DFT results

La2Zn2Sn (space group Immm, orthorhombic) was studied in DFT (PBEsol), where its bulk elastic modulus equals 62 GPa.

Within PET-OMat-S (machine-learned potential), AgSc2AsSe2 (space group I-4m2) is found to have a bulk elastic modulus of 48 GPa.

Within DFT (r2SCAN), SrIr2As2 (space group I4/mmm, tetragonal) is found to have a bulk elastic modulus of 100 GPa.

MoW3O8 (space group Pm-3m, cubic) was studied in HISS, where its bulk elastic modulus equals 339 GPa.

Within PET-MAD-S 1.6 (machine-learned potential), HfTeF2 (space group R3m, rhombohedral) is found to have a bulk elastic modulus of 105 GPa.

Within DFT (LDA), CaMg2PAs (space group P3m1) is found to have a bulk elastic modulus of 61 GPa.

CdZnSeTe (space group R3m) was studied in PET-OMAD-S (machine-learned potential), where its bulk elastic modulus equals 50 GPa.

Zr3Ir2In3 (space group P-62m, hexagonal) was studied in DFT (PBEsol), where its bulk elastic modulus equals 138 GPa.